Calculated properties

hydroxylated α-cristobalite SiO2(101) (single silanols, 4.9 OH/nm²), band of the Si-O stretch of O bonded to Mo and Si (mixed with the Mo-O stretch of O bonded to Mo and Si; one mode per cell) at the reacting site after the step O-MoCl4* + NH3 → O-MoCl3(NH2)* + HCl (earlier: MoCl5 binds at O-H and loses Cl as HCl), cell covering 1.6 square nanometres by r2SCAN+rVV10 (remark: the product may have lower forms) -> bond length averaged over the stretching bonds 1.662 Å, k∥ (Cartesian, interatomic, along the bond) 16.5 eV/Å², contribution of the assigned motion to the band 52 %
(0001)-oriented α-Al2O3 with a hydroxylated surface (15.3 bridging OH sites/nm²), band of the O-H stretch of weakly hydrogen-bonded OH bonded to two Al (the lower in wavenumber of 2 such; one mode per cell) at the reacting site before the step O-SiMe3* + AlMe3 → O-AlMe2* + SiMe4 (earlier: SiMe3(NMe2) binds at O-H and loses NMe2 as HNMe2), cell covering 1.4 square nanometres by r2SCAN+rVV10 -> bond length averaged over the stretching bonds 0.957 Å, k∥ (Cartesian, interatomic, along the bond) 50.4 eV/Å², H-bond length d(H···C) 2.28 Å
β-Si3N4(0001) (NH2: 6.0 nm⁻², NH: 6.0 nm⁻²), band of the Si-N stretch of NH bonded to Hf and Si (one mode per cell) at the reacting site after the step N-Hf(NH2)(NEtMe)2* + NH3 → N-Hf(NH2)2(NEtMe)* + HNEtMe (earlier: Hf(NEtMe)4 binds at N-H and loses NEtMe as HNEtMe, then NH3 replaces the grafted group's NEtMe with NH2, releasing HNEtMe), cell covering 1.5 square nanometres by r2SCAN+rVV10 (remark: the product may have lower forms) -> bond length averaged over the stretching bonds 1.704 Å, k∥ (Cartesian, interatomic, along the bond) 21.0 eV/Å², contribution of the assigned motion to the band 69 %
adsorbate-free Ru(0001), band of the C-O stretch of O bonded to C and Ru (one mode per cell) at the reacting site after the step CoCp(CO)2 → Co(C5H5)(CO)* + CO*, cell covering 1.0 square nanometres by PBEsol (remark: the product may have lower forms) -> bond length averaged over the stretching bonds 1.250 Å
(NH2 + H)/AlN(10-10) at full coverage (one NH2 atop each surface Al, one H atop each surface N), band of the antisymmetric Al-N stretch of NH bonded to three Al (9 modes per cell), cell covering 0.9 square nanometres by PBEsol -> bond length averaged over the stretching bonds 1.894 Å
H-saturated Si(100)-2×1 (two H per dimer, one on each Si), band of the Mo-Si stretch of Si bonded to Mo and three Si (mixed with the motion of the slab's own bonds; one mode per cell) at the reacting site after the step Si-H* + Mo(NtBu)2(NMe2)2 → Si-Mo(NtBu)2(NMe2)* + HNMe2, cell covering 1.2 square nanometres by rev-vdW-DF2 (remark: the product may have lower forms) -> bond length averaged over the stretching bonds 2.624 Å
hydroxylated m-HfO2(-111) (2.3 terminal OH and 2.3 μ-OH per nm²), band of the Hf-O stretch of OH bonded to Hf (mixed with the torsion of OH bonded to Hf; one mode per cell) at the reacting site before the step O-H* + AlMe3 → O-AlMe2* + CH4, cell covering 1.3 square nanometres by rev-vdW-DF2 -> bond length averaged over the stretching bonds 2.050 Å
amorphous InGaZnO4 with 6.9 OH/nm², band of the O-H stretch of OH bonded to two Zn (one mode per cell) at the reacting site after the step O-H* + O-SiH2(NHtBu)* → (O)2SiH2* + tBuNH2 (earlier: SiH2(NHtBu)2 binds at O-H and loses NHtBu as tBuNH2), cell covering 1.2 square nanometres by rev-vdW-DF2 (remark: one small patch, and a learned potential made the glass; the product may have lower forms) -> bond length averaged over the stretching bonds 0.975 Å
4H-SiC(0001) surface with each topmost Si atom terminated by one OH group, band of the O-H stretch of weakly hydrogen-bonded OH bonded to Hf and Si (one mode per cell) at the reacting site after the step O-H* + HfCl4 → O-HfCl3* + HCl, cell covering 1.0 square nanometres by rev-vdW-DF2 (remark: an idealized termination; the product may have lower forms) -> bond length averaged over the stretching bonds 0.988 Å
bare p(2x2) Ge(100) slab with buckled Ge–Ge dimers, band of the C-H stretch of CH3 bonded to N (the lower in wavenumber of 2 such; one mode per cell) at the reacting site after the step SiMe3(NMe2) → SiMe3* + NMe2*, cell covering 1.3 square nanometres by rev-vdW-DF2 (remark: the product may have lower forms) -> bond length averaged over the stretching bonds 1.115 Å
ZB ZnS(110) at a coverage of 1 H2S per top-layer Zn (2/3 as H2S*, 1/3 as SH* + H*), band of the S-H stretch of weakly hydrogen-bonded SH2 bonded to Zn (the lower in wavenumber of 2 such; one mode per cell) at the reacting site before the step S-H* + HfCl4 → S-HfCl3* + HCl, cell covering 1.2 square nanometres by PBEsol -> bond length averaged over the stretching bonds 1.397 Å
hydroxylated bixbyite-phase Y2O3(111) with 3.1 × 10¹⁴ bridging OH per cm², band of the symmetric C-H stretch of CH3 bonded to Si (3 modes per cell) at the reacting site after the step O-H* + SiMe3(NMe2) → O-SiMe3* + HNMe2, cell covering 1.9 square nanometres by PBEsol (remark: the product may have lower forms) -> bond length averaged over the stretching bonds 1.107 Å